Computed values

Ga2AuBa in Cmcm, orthorhombic, (001) surface plane, 10.8 Å film by r2SCAN → density of states within about 0.2 eV of the Fermi level 0.532 states/eV per atom
Pt2Rh5 in I4/mmm, tetragonal, (101) surface plane, 8.0 Å film by HSE06 → density of states within about 0.2 eV of the Fermi level 0.880 states/eV per atom
ZnCuHfMg in F-43m, cubic, (110) surface plane, 6.7 Å film by r2SCAN → density of states within about 0.2 eV of the Fermi level 0.708 states/eV per atom
Zn6IrCa2 in P-3m1, trigonal, (0001) surface plane, 17.9 Å film by r2SCAN → density of states within about 0.2 eV of the Fermi level 0.460 states/eV per atom
AuNb in Cmme, orthorhombic by r²SCAN+D3(BJ) → density of states within about 0.2 eV of the Fermi level 0.618 states/eV per atom, mean Fermi velocity 5.358 10⁵ m/s
V2TiN in P4/nmm, tetragonal by HSE06 → density of states within about 0.2 eV of the Fermi level 0.533 states/eV per atom
GaZn2Sc3 in P-3m1, trigonal by LDA → density of states within about 0.2 eV of the Fermi level 0.821 states/eV per atom
ordered Mg0.8Zn0.2In in P4/mmm, tetragonal, (110) surface plane, 4.5 Å film by PBEsol (remark: doubtful) → density of states within about 0.2 eV of the Fermi level 0.544 states/eV per atom
Sc5Sb4S in I4/mmm by HSE03 → density of states within about 0.2 eV of the Fermi level 0.227 states/eV per atom
GaZnMg in C2/m, monoclinic by r²SCAN+SOC → density of states within about 0.2 eV of the Fermi level 0.272 states/eV per atom
MoTa2Ti6 in P-3, trigonal, (11-20) surface plane, 7.8 Å film by HSE06 → density of states within about 0.2 eV of the Fermi level 0.837 states/eV per atom
SnCu5 in Cmmm, orthorhombic, (100) surface plane, 3.8 Å film by PBEsol → density of states within about 0.2 eV of the Fermi level 0.336 states/eV per atom
MnIr2Co in I-4m2, (100) surface, 7.3 Å film by mBEEF → density of states within about 0.2 eV of the Fermi level 0.862 states/eV per atom, spin polarisation near the Fermi level 1.67 %, largest spin moment on one atom 3.990 μB
MoZr5 in P4/mmm, tetragonal, (101) surface plane, 9.5 Å film by r²SCAN+SOC → density of states within about 0.2 eV of the Fermi level 1.402 states/eV per atom
Ta2HfC2 in Immm, orthorhombic, (010) surface plane, 6.5 Å film by WC → density of states within about 0.2 eV of the Fermi level 0.452 states/eV per atom
zeta-V4C3 by r²SCAN+D3(BJ)-ATM → density of states within about 0.2 eV of the Fermi level 0.460 states/eV per atom
InSb2Se in R3m, rhombohedral by HSE06+D3(BJ) → density of states within about 0.2 eV of the Fermi level 0.341 states/eV per atom, mean Fermi velocity 6.493 10⁵ m/s
Ga3Pd2Y3Ge in P-62m, hexagonal by PBEsol → density of states within about 0.2 eV of the Fermi level 0.360 states/eV per atom, shear modulus (Hill average) 49.11 GPa, Young's modulus (Hill average) 126.0 GPa, elastic constant C11 170.4 GPa, elastic constant C12 64.92 GPa, elastic constant C13 66.61 GPa
Pt2PdSb2 in R-3m, rhombohedral, (10-11) surface plane, 10.3 Å film by r²SCAN+SOC (remark: doubtful) → density of states within about 0.2 eV of the Fermi level 0.391 states/eV per atom
Ni6VGe6 in P6/mmm, hexagonal, (10-11) surface plane, 7.5 Å film by r²SCAN+rVV10 → density of states within about 0.2 eV of the Fermi level 0.582 states/eV per atom, spin polarisation near the Fermi level -0.19 %, largest spin moment on one atom 2.428 μB
LaCa, film with its surfaces parallel to the (110) planes, about 10 Å thick ({100} on the underlying cubic axes), with Li for the outermost Ca by optB88-vdW → density of states within about 0.2 eV of the Fermi level 1.313 states/eV per atom
TaZrHfSe6 in R3, rhombohedral by LDA → density of states within about 0.2 eV of the Fermi level 0.414 states/eV per atom
Zn3Al in P4/mmm, (110) surface, 7.8 Å film by HSE06 → density of states within about 0.2 eV of the Fermi level 0.352 states/eV per atom
Ti2Co2Cu in P4/mbm, (101) surface, 10.5 Å film by HISS → density of states within about 0.2 eV of the Fermi level 0.409 states/eV per atom